| formula | symmetry | method | remark | formation energy [eV/atom] |
|---|---|---|---|---|
| Ti3NbSi2 | Fmm2 | HSE06 | doubtful: it includes the strain energy of another functional's geometry | -0.76 |